Simulation summary

Calculations on LuLi3Ag2 [C2/m] with HSE06 yield a heat of formation of -0.09 eV per atom.